{"compound": "Ba2B10O17", "space_group": "P-1", "method": "r²SCAN", "energy required to separate the solid into free neutral atoms [eV per atom]": 6.67}
{"compound": "scheelite-type EuO₄W", "method": "r2SCAN+rVV10", "energy required to separate the solid into free neutral atoms [eV per atom]": 6.60}
{"compound": "GaBr3", "space_group": "P21/c", "system": "on the r2SCAN+rVV10 structure", "method": "RPA", "energy required to separate the solid into free neutral atoms [eV per atom]": 2.51, "experiment": "GaBr3 (phase not stated): cohesive energy 2.64 eV per atom (heats of formation)"}
{"compound": "tolbachite (CuCl2)", "space_group": "C2/m", "method": "r²SCAN", "energy required to separate the solid into free neutral atoms [eV per atom]": 2.92, "experiment": "cohesive energy 192.4 kcal/mol (298 K)"}
{"compound": "cubic pyrochlore AgO₃Sb", "method": "r2SCAN+rVV10", "energy required to separate the solid into free neutral atoms [eV per atom]": 4.10}
{"compound": "hP12-B₂W", "method": "r2SCAN+rVV10", "energy required to separate the solid into free neutral atoms [eV per atom]": 7.34}
{"compound": "α-H₂Mg", "method": "r²SCAN", "energy required to separate the solid into free neutral atoms [eV per atom]": 2.39, "experiment": "cohesive energy 2.27 eV per atom"}
{"compound": "CsGdTe₃Zn", "space_group": "Cmcm, No. 63", "method": "r²SCAN", "energy required to separate the solid into free neutral atoms [eV per atom]": 3.47}
{"compound": "tetragonal MoSi₂", "method": "r2SCAN+rVV10", "energy required to separate the solid into free neutral atoms [eV per atom]": 5.71}
{"compound": "Cs₂F₆KMn", "space_group": "Fm3̄m, No. 225", "method": "r2SCAN+rVV10", "energy required to separate the solid into free neutral atoms [eV per atom]": 4.22}
{"compound": "GaMnNi₂", "space_group": "Fm3̄m, No. 225", "method": "r²SCAN", "energy required to separate the solid into free neutral atoms [eV per atom]": 4.21}
{"compound": "H₉K₂Re", "space_group": "P6̄2m, No. 189", "method": "r2SCAN+rVV10", "energy required to separate the solid into free neutral atoms [eV per atom]": 2.90}
{"compound": "La₃LuSe₆", "space_group": "Pnnm, No. 58", "method": "r²SCAN", "energy required to separate the solid into free neutral atoms [eV per atom]": 5.43}
{"compound": "Cl₂Cr", "space_group": "Pnnm, No. 58", "system": "on the r2SCAN+U structure", "method": "RPA", "energy required to separate the solid into free neutral atoms [eV per atom]": 3.31, "experiment": "cohesive energy 3.58 eV per atom (heats of formation)"}
{"compound": "CaCl2-type Br₂Ca", "system": "on the r2SCAN+rVV10 structure", "method": "AFQMC", "energy required to separate the solid into free neutral atoms [eV per atom]": 3.91, "experiment": "cohesive energy 257.3 kcal/mol, or 3.719 eV per atom"}
{"compound": "sphalerite-type CuF", "method": "r²SCAN", "energy required to separate the solid into free neutral atoms [eV per atom]": 3.30}
{"compound": "cubic NSc", "system": "on the r2SCAN structure", "method": "RPA", "energy required to separate the solid into free neutral atoms [eV per atom]": 6.45, "experiment": "cohesive energy 6.7 eV per atom (rock-salt)"}
{"compound": "Cu3Au-type Pd₃Sn", "method": "r²SCAN", "energy required to separate the solid into free neutral atoms [eV per atom]": 4.37}
{"compound": "Ba", "space_group": "Im3̄m, No. 229", "method": "r²SCAN", "energy required to separate the solid into free neutral atoms [eV per atom]": 2.03, "experiment": "cohesive energy 42.5 kcal/mol (bcc, heat of sublimation)"}
{"compound": "orthorhombic BiO₄Ta", "method": "r²SCAN", "energy required to separate the solid into free neutral atoms [eV per atom]": 5.99}
{"compound": "Li₂MoO₆Te", "space_group": "P2₁/c, No. 14", "method": "r²SCAN", "energy required to separate the solid into free neutral atoms [eV per atom]": 4.74}
{"compound": "EuKS₄Si", "space_group": "P2₁, No. 4", "method": "r²SCAN", "energy required to separate the solid into free neutral atoms [eV per atom]": 4.27}
{"compound": "GaP", "method": "r²SCAN", "energy required to separate the solid into free neutral atoms [eV per atom]": 3.64, "experiment": "cohesive energy 167 kcal/mol (atomization energy per formula unit)"}
{"compound": "alpha-CdSO4", "space_group": "Pmn21", "method": "r²SCAN", "energy required to separate the solid into free neutral atoms [eV per atom]": 4.07}
{"compound": "half-Heusler PtSnTi", "method": "r²SCAN", "energy required to separate the solid into free neutral atoms [eV per atom]": 5.45}
{"compound": "Au₂Zr", "space_group": "I4/mmm, No. 139", "method": "r²SCAN", "energy required to separate the solid into free neutral atoms [eV per atom]": 4.82}
{"compound": "AsCV₂ MAX phase", "method": "r2SCAN+rVV10", "energy required to separate the solid into free neutral atoms [eV per atom]": 5.81}
{"compound": "CdCsSe₃Y", "space_group": "Cmcm, No. 63", "method": "r²SCAN", "energy required to separate the solid into free neutral atoms [eV per atom]": 3.86}
{"compound": "Sc₅Sn₃", "space_group": "P6₃/mcm, No. 193", "method": "r2SCAN+rVV10", "energy required to separate the solid into free neutral atoms [eV per atom]": 4.72}
{"compound": "FO₅PbSeV", "space_group": "Pbca, No. 61", "method": "r²SCAN", "energy required to separate the solid into free neutral atoms [eV per atom]": 4.62}
{"compound": "P₂Se₅", "space_group": "P2₁/c, No. 14", "method": "r²SCAN", "energy required to separate the solid into free neutral atoms [eV per atom]": 2.81}
{"compound": "full-Heusler GeRu₂V", "method": "r²SCAN", "energy required to separate the solid into free neutral atoms [eV per atom]": 5.70}